Calculated properties

When TaNb (space group Cmmm, #65) (+1.5% shear strain between [010] and [001]) is calculated with r2SCAN meta-GGA, the near-Fermi-level density of states (DOS, window half-width ≈ 0.2 eV) is 1.344 states/eV per atom, the average v<sub>F</sub> is 5.525 10⁵ m/s, the strain-induced change in total energy is 0.727 meV/atom and the shear component of the stress tensor is 0.901 GPa.
We ran rev-vdW-DF2 on MoReTe<sub>4</sub> (space group P-6m2, #187) and found that its near-Fermi-level density of states (DOS, window half-width ≈ 0.2 eV) is 0.667 states/eV per atom.
We ran r2SCAN meta-GGA on D1a MoNi<sub>4</sub> (+1.5% biaxial strain in the (001) plane) and found that its near-Fermi-level density of states (DOS, window half-width ≈ 0.2 eV) is 0.983 states/eV per atom.
We ran RPBE on Ga<sub>2</sub>NP (space group P3m1, #156) (on the lattice of Al2NP) and found that its near-Fermi-level density of states (DOS, window half-width ≈ 0.2 eV) is 0.072 states/eV per atom.